Simulation summary

PtOSe (space group P3m1) by HSE06+SOC => calculated smallest direct gap 1.503 eV